According to DFT-r2SCAN, SrMg6In6 (Immm) has a magnetic moment of 0.00 μB/atom.

According to DFT-PBEsol, Al16Rh7Hf6 (Fm-3m) has a magnetic moment of 0.00 μB/atom.

According to r²SCAN0, HgMg7Ca24O32 (Fmmm) has a magnetic moment of 0.00 μB/atom.

At the r²SCAN+rVV10 level, InZn2SbO6 (R3) shows a magnetic moment of 0.00 μB/atom.

At the DFT-r2SCAN level, Rh31Mg32Si32P (Cm) shows a magnetic moment of 0.00 μB/atom.

According to DFT-r2SCAN, ZnY2O4 (C2/m) has a magnetic moment of 0.00 μB/atom.

At the DFT-HSE06 level, double perovskite WCaSr2O6 (P21/c) shows a magnetic moment of 0.00 μB/atom.

At the r²SCAN+U level, Ga7RhTi8F48 (P-1) (remark: the magnetic order is undecided) shows a magnetic moment of 0.12 μB/atom.

At the r²SCANh level, SnCd2GeP4 (I-4) shows a magnetic moment of 0.00 μB/atom.

At the DFT-r2SCAN level, Cs16TeF15 (Fm-3m) shows a magnetic moment of 0.00 μB/atom.

At the r²SCAN+rVV10 level, Ni2La2I (C2/m) shows a magnetic moment of 0.00 μB/atom.

At the r²SCAN+rVV10 level, LaSn5 (P4/mmm) shows a magnetic moment of 0.00 μB/atom.

At the DFT-r2SCAN level, Ce3GeTe2 (C2/m) (remark: the magnetic order is undecided) shows a magnetic moment of 0.19 μB/atom.

According to DFT-PBEsol, ScGe (Cmcm) has a magnetic moment of 0.00 μB/atom.

According to DFT-r2SCAN, MnCaSrO4 (I4mm) has a magnetic moment of 0.00 μB/atom.

At the r²SCAN+rVV10 level, Ti2ZrGe (P42/n) shows a magnetic moment of 0.00 μB/atom.